crystal & symmetry & functional & E$_{form}$ [eV/atom] & experiment \\
\hline
VMoO$_5$F & P$\bar{1}$, no. 2 & r²SCAN+U & -2.17 & - \\
CoAsTe & Pbca, no. 61 & r²SCAN+rVV10 & -0.26 & - \\
TbIrGe & Pnma, no. 62 & DFT (r2SCAN) & -1.02 & - \\
Y$_2$Sc$_2$Te$_3$Se$_2$S$_2$ & P$\bar{1}$, no. 2 & DFT (r2SCAN) & -1.75 & - \\
Nb$_2$MoGe$_2$ & P4/mbm, no. 127 & DFT (r2SCAN) & -0.33 & - \\
LaAl$_3$Si$_3$ & R$\bar{3}$, no. 148 & HSEsol & -0.24 & - \\
AgAsS$_2$ & Cc, no. 9 & r²SCAN+rVV10 & -0.16 & - \\
Li$_2$TiSe$_3$ & C2/m, no. 12 & r²SCAN+rVV10 & -1.37 & - \\
Ta$_3$Ge & Cmcm, no. 63 & DFT-PBEsol & -0.21 & - \\
spinel Zn$_2$SiO$_4$ & - & DFT (r2SCAN) & -2.16 & Zn2SiO4 (R-3): formation enthalpy = -1636.7 kJ/mol (298 K) \\
IrTe$_2$ & P2/m, no. 10 & vdW-DF-cx & -0.25 & - \\
BeHfN$_2$ & R$\bar{3}$m, no. 166 & DFT (r2SCAN) & -1.47 & - \\
Ge$_2$As$_3$P & Pmm2, no. 25 & hybrid DFT (HSE06) & -0.03 & - \\
Sc$_3$HfN$_4$ & Cmmm, no. 65 & DFT (r2SCAN) & -2.18 & - \\
PbHfF$_6$ & Cmme, no. 67 & DFT (r2SCAN) & -3.57 & - \\
TiGe$_2$ & P6$_2$22, no. 180 & DFT-PBEsol & -0.51 & - \\